DFT results

Compound; System; Method; Remark; Result
otherwise H-covered Si(001)-2×1, with one Ga atom just under the site; reaction Ge2H6(g) → GeH3* + GeH3* (dissociative adsorption) at the two atoms of one dimer (bare Si and bare Si), 2.36 nm² cell; HSE06-D3(BJ)//r2SCAN+rVV10; "r2SCAN+rVV10 missed its lab check on barriers; other bonds change too; the product isn't quite the equation's"; barrier for the reverse reaction 0.84 eV
GaAs(110), with one OH on each top Ga and one H on each top As; etch step *Ga + *OH + HI(g) → *Ga-I + H2O(g) (HI turning OH into H2O), 1.35 nm² cell; ωB97M-V//r2SCAN+rVV10; "not checked against measurements; a higher saddle may lie on the way; the saddle covers only a later part of the step; the saddle covers only part of the step; the surface is metastable, as it has a lower form"; reverse barrier from the adsorbed products 0.68 eV
Si(111) with one H on each top Si atom; etch step (*Si)SiBr3 + HF(g) + H2O(g) → *SiH + H2O(g) + SiBr3F(g) (HF breaking the last Si-Si back bond, with H2O as the proton's relay), simulation cell with a 1.15 nm² cross-section parallel to the surface; r2SCAN+rVV10; "this method missed its lab check on barriers; a higher saddle may lie on the way; the saddle covers only a later part of the step; the saddle covers only part of the step"; reverse barrier from the adsorbed products 2.48 eV
threefold-coordinated Si atom with one dangling bond and three O neighbours, near the interface between SiO2 and Si0.5Ge0.5(001) strained to the Si lattice; 3.6 Å into the amorphous SiO2 from interface 2, total charge 0, reaction: Si• + H2O → Si-OH + H; r²SCAN; "one path at one site in one model; an end point may not be fully relaxed; not checked against measurements"; reverse energy barrier 0.78 eV
β-Si3N4 (0001) slab with 6.0 surface NH2 and 6.0 surface NH per square nanometer; "etch step (*N)2SiF2 + H(g) → (*N)SiF2• + *NH (H• breaking the Si-N back bond, from the N side; once the site has reacted with 1 HF; the site also has a dative bond to *NH2), simulation cell with a 1.50 nm² cross-section parallel to the surface"; r2SCAN+rVV10; "this method missed its lab check on barriers; its electronic state is in doubt; semilocal DFT tends to lower or remove radicals' barriers"; reverse activation barrier, E_a,rev 0.49 eV
near-interface Si dangling bond with one Si–Si and two Si–O back bonds in a stack of SiO2 on Si0.75Ge0.25(110) coherently strained to Si; 1.4 Å into the amorphous SiO2 from interface 1, total charge +1, reaction: Si-H → bare Si + H in a nearby bond; r²SCAN; "one path at one site in one model; the same calculation in HSE06 missed its lab check"; reverse energy barrier 0.45 eV
a C dangling bond (backed by three Si) near the interface of Al2O3 on 4H-SiC(0001); 0.9 Å into the 4H-SiC from interface 2, the C face, (000-1), of 4H-SiC against Al2O3, total charge 0, reaction: C• + H2 → C-H + H; r2SCAN+rVV10; "one path at one site in one model; the released atom ends up bonded, not free; the products have a lower arrangement; the same calculation in HSE06 missed its lab check"; reverse energy barrier 0.29 eV
otherwise clean Si(001)-2×1 with one P atom in the nearest like top site not bonded to the site; "reaction SiH2Cl* → SiH2* + Cl* (decomposition of an adsorbed fragment; the group's Cl moves to a surface Si atom that is three or more bonds from its site, and its Si atom bonds to a surface Si atom that is two bonds from its site) at the two atoms of one dimer (Si-SiH2Cl and Si-Cl), cell cross-section 2.36 nm² parallel to the surface"; rev-vdW-DF2//r2SCAN+rVV10; "r2SCAN+rVV10 missed its lab check on barriers; a state with two lone dangling bonds may have a lower, spin-polarized form; its electronic state is in doubt"; barrier for the reverse reaction 0.89 eV
a regular Si-N bond near the interface of Si3N4 on Si(001); 0.5 Å into the Si from interface 1, total charge 0, reaction: Si-N + H2O → Si-OH + H-N; HSE06; "one path at one site in one model; not checked against measurements"; reverse energy barrier 0.67 eV
a-HfO2/a-InGaZnO4 interface with a nearby oxygen vacancy; 0.5 Å into the amorphous InGaZnO4 from interface 2, total charge 0, reaction: the O vacancy + H2 → 2 H on its cations; r²SCAN; "one path at one site in one model; the H2 is bound to the site; not checked against measurements"; reverse energy barrier 0.63 eV
otherwise clean AlN(10-10); "reaction In(CH3)3(g) + NH2* → NH(In(CH3)2)* + CH4(g) (exchange with a surface group; the two bonds swap partners) at a surface Al atom, a neighbouring N bears H, 1.23 nm² cell"; HSE06-D3(BJ)//r2SCAN+rVV10; "not checked against measurements; other bonds change too; the reference surface relaxed to a lower form; the surface rearranged as it relaxed"; reverse barrier from the adsorbed products 1.31 eV
SiO2 on Si(110); Si dangling bond (backed by three Si, a centre of the Pb family) near the interface, 0.9 Å into the Si from interface 1, total charge 0, reaction: Si• + NH3 → Si-NH2 + H; r2SCAN+rVV10; "one path at one site in one model; the released atom ends up bonded, not free; an end point may not be fully relaxed; more than one step, with one saddle converged; not checked against measurements"; reverse energy barrier 0.60 eV